First-principles data

Formula, Symmetry, System, Functional, Remark, E_surf [J/m^2], measured
S6Sn5(001) surface, C2/m, -, r²SCAN+rVV10, -, 0.3, -
Ba15Cu32GeO32(001) surface, I-4m2, -, r2SCAN, -, 0.8, -
S3Sc3Se(310) surface, I4_132, -, r2SCAN, -, 0.7, -
In4PbBi3, I4/mcm, (001) surface, r²SCAN+rVV10, -, 0.5, -
inverse perovskite InLa3N(111) surface, -, -, r²SCAN+rVV10, -, 1.2, -
Sc4Ti3SnO14, R-3m, (11-20) surface, r2SCAN, perhaps lowered by a distortion, 1.2, -
t-O2Zr(201) surface, -, -, r²SCAN+rVV10, -, 1.6, "O2Zr (tetragonal, P42/nmc): mean surface energy 0.9 J/m² (powder, nanostructure, surface enthalpy, nanocrystalline, area from XRD crystallite size, oxide melt solution calorimetry)"
Fe3Ir5(110) surface, Cmmm, -, r2SCAN, -, 2.6, -
Br2Gd2N(0001) surface, P-3m1, -, r²SCAN+rVV10, -, 0.1, -
BiIn4Te3(105) surface, I4/mmm, -, RPBE, perhaps lowered by a distortion, 0.2, -
GeO6V2(01-2) surface, P-1, -, r2SCAN, -, 0.6, -
Pb4Sn11Te16W(100) surface, I4/mmm, -, r²SCAN+rVV10, -, 0.4, -